First-principles data

[r2SCAN] Zn₂Mn₂GaRhO₈ (100) (P4₃2₁2, no. 96): adsorption energy of whole H2 in r2SCAN = -0.77 eV
[r2SCAN+rVV10] Ag2Pt3HfSe6 (P-3m1), (0001) surface: surface energy = 0.54 J/m2
[r2SCAN+rVV10] K₂Na₂TlHg₂VSe₆S₂ (P2, no. 3): energy of formation = -0.82 eV/atom
[r2SCAN] Re₂Al (I4/mmm, no. 139): bulk modulus = 275 GPa